DFT results

monoclinic CrInSe3 (#11) was studied in r²SCAN+rVV10, where its selenium 4p band centre (filled states only, valence band top at zero) equals -2.71 eV.
Within r²SCAN shifted to the HSE06 gap with spin–orbit coupling, orthorhombic BiYSiO5 (#61) is found to have a direct absorption onset at α = 1 μm⁻¹ of 4.89 eV, a calculated absorption edge offset above Eg of 0.03 eV, a direct absorption onset at α = 10 μm⁻¹ of 4.96 eV, a direct-transition absorption coefficient α(589 nm) of 0.00 per μm and a maximum theoretical PV efficiency for a 0.5-micrometer-thick absorber (direct absorption only) of 0.0 %.
monoclinic CoCdLiF6 (#15) was studied in HSE06 hybrid DFT, where its maximum absolute site-projected moment within Co spheres equals 3.21 μB and its maximum absolute site-projected moment within F spheres equals 0.11 μB.
orthorhombic AuSrBaSi3 (#69) was studied in r2SCAN meta-GGA, where its DOS(EF) equals 0.13 per eV per atom.
Within r²SCAN+U, orthorhombic MoGaSr4O8 (#65) is found to have an average Bader volume of Sr of 16.4 Å3, an average Bader volume of Ga of 6.8 Å3, an average Bader volume of Mo of 8.9 Å3 and an average Bader volume of O of 13.9 Å3.
Within r2SCAN meta-GGA, orthorhombic HfAgSr2S5 (#36) is found to have a calculated Eg (with SOC) of 0.00 eV.
Within r²SCAN+rVV10, monoclinic U2ScRb3Se6 (#12) is found to have a Rb 4p PDOS per atom integrated over occupied states of 6.0, a rubidium 4p band centre (filled states only, valence band top at zero) of -12.41 eV, a Sc 3d PDOS per atom integrated over occupied states of 1.6, a U 6d PDOS per atom integrated over occupied states of 2.0, a U 5f PDOS per atom integrated over occupied states of 3.1 and a uranium 5f band centre (filled states only, valence band top at zero) of -0.40 eV.
monoclinic PbTe5O11 (#15) was studied in r2SCAN meta-GGA, where its lead electric field gradient (Vzz) equals 12.0 ×10²¹ V/m² and its η of the EFG at Pb equals 0.44.
Within r2SCAN meta-GGA, rhombohedral Al4PtRu3 (#166) is found to have a DOS(EF) of 0.27 per eV per atom.
Within r2SCAN meta-GGA, rhombohedral Ga6Zn7 (#166) is found to have a width of the hyperbolic frequency range of 0.00 eV and an average imaginary part of the interband relative permittivity (800–2500 nm) of 118.
tetragonal AgMg2Sc2 (#139) was studied in r2SCAN meta-GGA, where its bulk modulus K equals 57 GPa.
orthorhombic CuCo3Ti4 (#47) was studied in r2SCAN meta-GGA, where its Ti 3d PDOS per atom integrated over occupied states equals 3.0, its barycentre of the filled part of the Ti 3d band referenced to the Fermi energy equals -2.20 eV, its Co 3d PDOS per atom integrated over occupied states equals 7.8, its barycentre of the filled part of the Co 3d band referenced to the Fermi energy equals -2.67 eV, its Cu 3d PDOS per atom integrated over occupied states equals 9.6 and its barycentre of the filled part of the Cu 3d band referenced to the Fermi energy equals -3.66 eV.